According to r2SCAN molecular dynamics, the recoil ejection of WCl from the surface of Cl/W(110) at a coverage of 1.2 atoms/nm² (outward-normal kick to the whole WCl group incl. shared ligands, 10 W-W and 2 Cl-W bonds to the surface, W 1.91 Å below the highest atom, 0.85 nm² cell, 0 K, single trajectory at 11.95 eV recoil) has a normal translational energy of WCl at t = 16.49 fs of 10.61 eV, a normal translational energy of WCl at t = 34.4 fs of 8.72 eV, a normal translational energy of WCl at t = 53.82 fs of 6.80 eV, a normal translational energy of WCl at t = 74.73 fs of 5.07 eV, a normal translational energy of WCl at t = 100.56 fs of 3.45 eV and a normal translational energy of WCl at t = 135.76 fs of 1.94 eV.